Simulation summary

- BaVAsO6 (P-31c): B1WC theoretical bandgap energy 2.86 eV
- B19 IrW (Pmma, #51): r2SCAN+D3(BJ) theoretical bandgap energy 0.00 eV
- carbon dioxide (CO$_{2}$) (P4$_{2}$/mnm, #136), at 1 gigapascals: CAM-B3LYP theoretical bandgap energy 11.46 eV
- Ag3BiSe4 (I-42m), -1.2% biaxial strain in the (001) plane: HSE06 theoretical bandgap energy 0.00 eV
- silver gallium sulfide (AgGaS$_{2}$) (P3m1, #156): HSE06 theoretical bandgap energy 1.83 eV; vs experiment: AgGaS2 (chalcopyrite, I-42d): band gap 2.64 eV
- AlNi$_{2}$V (P4/mmm, #123), (001) biaxial strain, ε = -1%: r²SCAN theoretical bandgap energy 0.00 eV; vs experiment: unstrained AlNi2V (Heusler, Fm-3m): band gap 0 eV (a metal, no gap)
- Pd$_{3}$Sb (Pm-3m, #221): revTPSS theoretical bandgap energy 0.00 eV
- copper carbodiimide (CuCN$_{2}$) (P6$_{3}$/mmc, #194): TASK theoretical bandgap energy 0.00 eV